We ran DFT (r2SCAN) on the (001) surface of SrMg8Zn4 (space group I4/mmm) and found that its work function φ is 3.62 eV.

When Ag2GeS3 (space group Cmc21, orthorhombic) is calculated with a search for surface states (r2SCAN+rVV10), the calculated in-gap extent of unoccupied surface states below the bulk CBM is 0.00 eV, the calculated band gap narrowing due to occupied surface states is 0.00 eV and the calculated total extent of surface states into the band gap is 0.00 eV.